Calculated properties

Calculations on a single germanium atom on the (211) face of molybdenum with r²SCAN+rVV10 (remark: the slab's magnetism may be an artefact) yield a shortest distance to an Mo atom at the transition state of the lowest-barrier hop of 2.58 Å, a transition-state height above the clean surface's topmost atom, for the lowest-barrier hop of 1.33 Å, a Bader charge at the saddle point for the most favorable hop of -0.43 e and an unsigned Hirshfeld spin moment of the adatom in the transition state for the easiest hop of 0.01 Bohr magnetons.